Computed values

binary-encounter-Bethe (BEB) theory on G0W0 levels//ωB97X-D3(BJ) gives gaseous SnF4 (name: tin tetrafluoride) (remark: not checked against measurements) a total EI cross section (20 eV) of 0.943 Å², a total EI cross section (30 eV) of 3.29 Å², a total EI cross section (50 eV) of 5.82 Å², a total EI cross section (70 eV) of 6.91 Å², a total EI cross section (100 eV) of 7.41 Å² and a total EI cross section (200 eV) of 6.80 Å².